Simulation summary

Within PBE+D3(BJ), orthorhombic GaB3N3As (Pmm2, #25) (remark: doubtful) is found to have a directionally averaged hole effective mass (harmonic mean) of 0.395 m_0.
monoclinic manganous iodide (C2/m, #12) (uniaxially strained by +3.6% along [010]) was studied in rev-vdW-DF2 (remark: doubtful), where its directionally averaged hole effective mass (harmonic mean) equals 0.912 m_0.